First-principles data

Compound	Symmetry	Theory	Remark	Result
Bi3AsTe6	R3m	HSE06 + SOC	-	undoped conductivity over relaxation time (a, 300 K) 0.74 ×10¹⁸ per Ω m s; undoped conductivity over relaxation time (a, 600 K) 3.2 ×10¹⁸ per Ω m s; undoped conductivity over relaxation time (a, 900 K) 6.6 ×10¹⁸ per Ω m s
Tl2PbZrS4	C2/c	r2SCAN + SOC	The undoped crystal's own electrons and holes change the coefficient by 10 μV/K or more up to 10¹⁸ per cm³ at 900 K, and the second set's often at heavier doping and lower temperature too. Those values hang on the gap, and on giving electrons and holes the same relaxation time. r2SCAN usually makes a gap too narrow. HSE06 gives these bands a gap of 1.19 eV	undoped conductivity over relaxation time (600 K) 0.00034 ×10¹⁸ per Ω m s; undoped conductivity over relaxation time (900 K) 0.012 ×10¹⁸ per Ω m s
Bi2S3	C2/m	r2SCAN + SOC	The undoped crystal's own electrons and holes change the coefficient by 10 μV/K or more up to 10¹⁹ per cm³ at 600 K and up to 10²⁰ at 900 K, and the second set's often at heavier doping and lower temperature too. Those values, of which some even have their sign reversed, hang on the gap, and on giving electrons and holes the same relaxation time. r2SCAN usually makes a gap too narrow. HSE06 gives these bands a gap of 0.62 eV	undoped conductivity over relaxation time (best conducting, 300 K) 0.0011 ×10¹⁸ per Ω m s; undoped conductivity over relaxation time (best conducting, 600 K) 0.15 ×10¹⁸ per Ω m s; undoped conductivity over relaxation time (best conducting, 900 K) 1.0 ×10¹⁸ per Ω m s; undoped conductivity over relaxation time (second, 300 K) 0.00056 ×10¹⁸ per Ω m s; undoped conductivity over relaxation time (second, 600 K) 0.073 ×10¹⁸ per Ω m s; undoped conductivity over relaxation time (second, 900 K) 0.48 ×10¹⁸ per Ω m s
InS	I4/mmm	r2SCAN + SOC	The undoped crystal's own electrons and holes change the coefficient by 10 μV/K or more up to 10¹⁹ per cm³ at 600 K and up to 10²⁰ at 900 K, and the second set's often at heavier doping and lower temperature too. Those values, of which some even have their sign reversed, hang on the gap, and on giving electrons and holes the same relaxation time. r2SCAN usually makes a gap too narrow. HSE06 gives these bands a gap of 0.63 eV	undoped conductivity over relaxation time (300 K) 0.0088 ×10¹⁸ per Ω m s; undoped conductivity over relaxation time (600 K) 0.46 ×10¹⁸ per Ω m s; undoped conductivity over relaxation time (900 K) 2.2 ×10¹⁸ per Ω m s
AgAuO2	P21/c	r2SCAN + SOC	The undoped crystal's own electrons and holes change the coefficient by 10 μV/K or more up to 10¹⁹ per cm³ at 900 K, and the second set's often at heavier doping and lower temperature too. Those values, of which some even have their sign reversed, hang on the gap, and on giving electrons and holes the same relaxation time. r2SCAN usually makes a gap too narrow. HSE06 gives these bands a gap of 1.85 eV	undoped conductivity over relaxation time (best conducting, 600 K) 0.0042 ×10¹⁸ per Ω m s; undoped conductivity over relaxation time (best conducting, 900 K) 0.12 ×10¹⁸ per Ω m s; undoped conductivity over relaxation time (second, 600 K) 0.0026 ×10¹⁸ per Ω m s; undoped conductivity over relaxation time (second, 900 K) 0.078 ×10¹⁸ per Ω m s; undoped conductivity over relaxation time (third, 600 K) 0.0020 ×10¹⁸ per Ω m s; undoped conductivity over relaxation time (third, 900 K) 0.052 ×10¹⁸ per Ω m s
PrAsS	Pnma	r2SCAN + SOC	The undoped crystal's own electrons and holes change the coefficient by 10 μV/K or more up to 10¹⁸ per cm³ at 300 K, up to 10¹⁹ at 600 K and up to 10²⁰ at 900 K, and the second set's often at heavier doping and lower temperature too. Those values, of which some even have their sign reversed, hang on the gap, and on giving electrons and holes the same relaxation time. r2SCAN usually makes a gap too narrow. In the DFT code and without spin-orbit coupling, HSE06 gives these bands a gap of 0.05 eV	undoped conductivity over relaxation time (a, 300 K) 0.026 ×10¹⁸ per Ω m s; undoped conductivity over relaxation time (a, 600 K) 0.18 ×10¹⁸ per Ω m s; undoped conductivity over relaxation time (a, 900 K) 0.46 ×10¹⁸ per Ω m s; undoped conductivity over relaxation time (b, 300 K) 2.5 ×10¹⁸ per Ω m s; undoped conductivity over relaxation time (b, 600 K) 13 ×10¹⁸ per Ω m s; undoped conductivity over relaxation time (b, 900 K) 25 ×10¹⁸ per Ω m s
In2S3	R-3c	r2SCAN + SOC	The undoped crystal's own electrons and holes change the coefficient by 10 μV/K or more up to 10¹⁸ per cm³ at 900 K, and the second set's often at heavier doping and lower temperature too. Those values hang on the gap, and on giving electrons and holes the same relaxation time. r2SCAN usually makes a gap too narrow. HSE06 gives these bands a gap of 1.40 eV	undoped conductivity over relaxation time (600 K) 0.00053 ×10¹⁸ per Ω m s; undoped conductivity over relaxation time (900 K) 0.026 ×10¹⁸ per Ω m s
CaRu2As2	I4/mmm	HSE06 + SOC	-	undoped conductivity over relaxation time (300 K) 360 ×10¹⁸ per Ω m s; undoped conductivity over relaxation time (600 K) 360 ×10¹⁸ per Ω m s; undoped conductivity over relaxation time (900 K) 360 ×10¹⁸ per Ω m s
SrPtGe3	I4mm	r2SCAN + SOC	The undoped crystal's own electrons and holes change the coefficient by 10 μV/K or more up to 10²¹ per cm³ at 300 K, up to 10²¹ at 600 K and up to 10²¹ at 900 K, and the second set's often at heavier doping and lower temperature too. Those values, of which some even have their sign reversed, hang on the overlap, and on giving electrons and holes the same relaxation time. HSE06 gives these bands no gap	undoped conductivity over relaxation time (300 K) 420 ×10¹⁸ per Ω m s; undoped conductivity over relaxation time (600 K) 420 ×10¹⁸ per Ω m s; undoped conductivity over relaxation time (900 K) 420 ×10¹⁸ per Ω m s
Bi2SnSe4	R-3m	r2SCAN + SOC	The undoped crystal's own electrons and holes change the coefficient by 10 μV/K or more up to 10¹⁹ per cm³ at 300 K, up to 10²⁰ at 600 K and up to 10²⁰ at 900 K, and the second set's often at heavier doping and lower temperature too. Those values hang on the gap, and on giving electrons and holes the same relaxation time. r2SCAN usually makes a gap too narrow. HSE06 gives these bands a gap of 0.20 eV	undoped conductivity over relaxation time (a, 300 K) 0.28 ×10¹⁸ per Ω m s; undoped conductivity over relaxation time (a, 600 K) 2.1 ×10¹⁸ per Ω m s; undoped conductivity over relaxation time (a, 900 K) 5.1 ×10¹⁸ per Ω m s; undoped conductivity over relaxation time (c, 300 K) 0.16 ×10¹⁸ per Ω m s; undoped conductivity over relaxation time (c, 600 K) 1.0 ×10¹⁸ per Ω m s; undoped conductivity over relaxation time (c, 900 K) 2.4 ×10¹⁸ per Ω m s
PdGeSeS2	C2/m	r2SCAN + SOC	The undoped crystal's own electrons and holes change the coefficient by 10 μV/K or more up to 10¹⁸ per cm³ at 900 K, and the second set's often at heavier doping and lower temperature too. Those values hang on the gap, and on giving electrons and holes the same relaxation time. r2SCAN usually makes a gap too narrow. HSE06 gives these bands a gap of 2.03 eV	undoped conductivity over relaxation time (600 K) 3.6e-05 ×10¹⁸ per Ω m s; undoped conductivity over relaxation time (900 K) 0.0040 ×10¹⁸ per Ω m s
Ca2Ni3O8	C2/m	r2SCAN+U + SOC	The undoped crystal's own electrons and holes change the coefficient by 10 μV/K or more up to 10¹⁹ per cm³ at 900 K, and the second set's often at heavier doping and lower temperature too. Those values hang on the gap, and on giving electrons and holes the same relaxation time. HSE06 gives these bands a gap of 2.47 eV	undoped conductivity over relaxation time (best conducting, 600 K) 0.00047 ×10¹⁸ per Ω m s; undoped conductivity over relaxation time (best conducting, 900 K) 0.028 ×10¹⁸ per Ω m s; undoped conductivity over relaxation time (second, 600 K) 0.00031 ×10¹⁸ per Ω m s; undoped conductivity over relaxation time (second, 900 K) 0.017 ×10¹⁸ per Ω m s; undoped conductivity over relaxation time (third, 600 K) 2.9e-05 ×10¹⁸ per Ω m s; undoped conductivity over relaxation time (third, 900 K) 0.0020 ×10¹⁸ per Ω m s
Ag5VS4F2	Amm2	HSE06 + SOC	-	undoped conductivity over relaxation time (600 K) 0.00025 ×10¹⁸ per Ω m s; undoped conductivity over relaxation time (900 K) 0.016 ×10¹⁸ per Ω m s
Sr4SbAsO	I4mm	r2SCAN + SOC	-	undoped conductivity over relaxation time (a, 900 K) 0.0015 ×10¹⁸ per Ω m s; undoped conductivity over relaxation time (c, 900 K) 0.00027 ×10¹⁸ per Ω m s
Sc2Se3	Fddd	r2SCAN + SOC	The undoped crystal's own electrons and holes change the coefficient by 10 μV/K or more up to 10¹⁸ per cm³ at 900 K, and the second set's often at heavier doping and lower temperature too. Those values hang on the gap, and on giving electrons and holes the same relaxation time. r2SCAN usually makes a gap too narrow. HSE06 gives these bands a gap of 1.30 eV	undoped conductivity over relaxation time (a, 600 K) 0.0022 ×10¹⁸ per Ω m s; undoped conductivity over relaxation time (a, 900 K) 0.061 ×10¹⁸ per Ω m s; undoped conductivity over relaxation time (b, 600 K) 0.0023 ×10¹⁸ per Ω m s; undoped conductivity over relaxation time (b, 900 K) 0.060 ×10¹⁸ per Ω m s; undoped conductivity over relaxation time (c, 600 K) 0.0021 ×10¹⁸ per Ω m s; undoped conductivity over relaxation time (c, 900 K) 0.055 ×10¹⁸ per Ω m s
AgAuF6	R-3	HSE06 + SOC	-	undoped conductivity over relaxation time (a, 900 K) 0.0084 ×10¹⁸ per Ω m s; undoped conductivity over relaxation time (c, 900 K) 0.0092 ×10¹⁸ per Ω m s
TmAgSi	P-62m	HSE06 hybrid DFT	-	undoped conductivity over relaxation time (300 K) 42 ×10¹⁸ per Ω m s; undoped conductivity over relaxation time (600 K) 45 ×10¹⁸ per Ω m s; undoped conductivity over relaxation time (900 K) 50 ×10¹⁸ per Ω m s
AgCuInGaTe4	I-4	HSE06 + SOC	-	undoped conductivity over relaxation time (a, 600 K) 0.00040 ×10¹⁸ per Ω m s; undoped conductivity over relaxation time (a, 900 K) 0.014 ×10¹⁸ per Ω m s; undoped conductivity over relaxation time (c, 600 K) 0.00039 ×10¹⁸ per Ω m s; undoped conductivity over relaxation time (c, 900 K) 0.013 ×10¹⁸ per Ω m s
skippenite (Bi2TeSe2)	-	r2SCAN + SOC	The undoped crystal's own electrons and holes change the coefficient by 10 μV/K or more up to 10¹⁹ per cm³ at 300 K, up to 10²⁰ at 600 K and up to 10²⁰ at 900 K, and the second set's often at heavier doping and lower temperature too. Those values, of which some even have their sign reversed, hang on the gap, and on giving electrons and holes the same relaxation time. r2SCAN usually makes a gap too narrow. HSE06 gives these bands a gap of 0.19 eV	undoped conductivity over relaxation time (300 K) 0.23 ×10¹⁸ per Ω m s; undoped conductivity over relaxation time (600 K) 1.5 ×10¹⁸ per Ω m s; undoped conductivity over relaxation time (900 K) 3.7 ×10¹⁸ per Ω m s
1T-HfSe2	P-3m1	r2SCAN + SOC	The undoped crystal's own electrons and holes change the coefficient by 10 μV/K or more up to 10¹⁸ per cm³ at 600 K and up to 10¹⁹ at 900 K, and the second set's often at heavier doping and lower temperature too. Those values hang on the gap, and on giving electrons and holes the same relaxation time. r2SCAN usually makes a gap too narrow. HSE06 gives these bands a gap of 0.96 eV	undoped conductivity over relaxation time (600 K) 0.023 ×10¹⁸ per Ω m s; undoped conductivity over relaxation time (900 K) 0.35 ×10¹⁸ per Ω m s
Ag2GeTe3	Cc	r2SCAN + SOC	The undoped crystal's own electrons and holes change the coefficient by 10 μV/K or more up to 10¹⁹ per cm³ at 300 K, up to 10¹⁹ at 600 K and up to 10²⁰ at 900 K, and the second set's often at heavier doping and lower temperature too. Those values, of which some even have their sign reversed, hang on the gap, and on giving electrons and holes the same relaxation time. r2SCAN usually makes a gap too narrow. HSE06 gives these bands a gap of 0.27 eV	undoped conductivity over relaxation time (300 K) 0.24 ×10¹⁸ per Ω m s; undoped conductivity over relaxation time (600 K) 1.1 ×10¹⁸ per Ω m s; undoped conductivity over relaxation time (900 K) 2.9 ×10¹⁸ per Ω m s
monoclinic Cu2SiS3	Cc	r2SCAN + SOC	-	undoped conductivity over relaxation time (best conducting, 900 K) 0.00065 ×10¹⁸ per Ω m s; undoped conductivity over relaxation time (second, 900 K) 0.00033 ×10¹⁸ per Ω m s; undoped conductivity over relaxation time (third, 900 K) 0.00024 ×10¹⁸ per Ω m s
ordered Sr1.25Ca0.75Si	Pm	r2SCAN + SOC	The undoped crystal's own electrons and holes change the coefficient by 10 μV/K or more up to 10¹⁸ per cm³ at 600 K and up to 10¹⁹ at 900 K, and the second set's often at heavier doping and lower temperature too. Those values, of which some even have their sign reversed, hang on the gap, and on giving electrons and holes the same relaxation time. r2SCAN usually makes a gap too narrow. HSE06 gives these bands a gap of 0.84 eV	undoped conductivity over relaxation time (best conducting, 600 K) 0.025 ×10¹⁸ per Ω m s; undoped conductivity over relaxation time (best conducting, 900 K) 0.37 ×10¹⁸ per Ω m s; undoped conductivity over relaxation time (second, 600 K) 0.0077 ×10¹⁸ per Ω m s; undoped conductivity over relaxation time (second, 900 K) 0.11 ×10¹⁸ per Ω m s; undoped conductivity over relaxation time (third, 600 K) 0.0054 ×10¹⁸ per Ω m s; undoped conductivity over relaxation time (third, 900 K) 0.090 ×10¹⁸ per Ω m s
Ba7Bi4O	C2/m	HSE06 + SOC	-	undoped conductivity over relaxation time (600 K) 0.00018 ×10¹⁸ per Ω m s; undoped conductivity over relaxation time (900 K) 0.0098 ×10¹⁸ per Ω m s